* solid Ga2(OtBu)6, molecular crystal, space group P-1, 1 formula unit per primitive cell, hypothetical packing copied from the In analogue, an ordered model of a disordered crystal: rev-vdW-DF2 mean distance between bonded gallium and oxygen atoms 1.876 Å, shortest intermolecular hydrogen–hydrogen contact distance 2.27 Å, closest intermolecular C···H contact 2.89 Å, shortest intermolecular carbon–carbon contact distance 3.75 Å
* solid Ga2(C7H17N2O)2(Me)4 (C7H17N2O has SMILES CN(C)CC([O-])CN(C)C), molecular crystal, space group P-1, 1 formula unit per primitive cell, hypothetical packing copied from the In analogue, an ordered model of a disordered crystal: rev-vdW-DF2 mean distance between bonded gallium and oxygen atoms 2.021 Å, mean distance between bonded gallium and carbon atoms 1.976 Å, closest intermolecular C···H contact 2.73 Å, shortest intermolecular hydrogen–hydrogen contact distance 2.22 Å, closest intermolecular N···H contact 2.79 Å, closest intermolecular Ga···C contact 4.03 Å
* solid Ga(C7H9O2)3 (C7H9O2 has SMILES CC(=O)C1=C([O-])CCC1), P21/c molecular solid, 4 f.u. in each primitive cell, hypothetical packing borrowed from the analogous aluminum compound: rev-vdW-DF2 mean distance between bonded gallium and oxygen atoms 1.987 Å, closest intermolecular C···H contact 2.50 Å, closest intermolecular O···H contact 2.28 Å, shortest intermolecular hydrogen–hydrogen contact distance 2.15 Å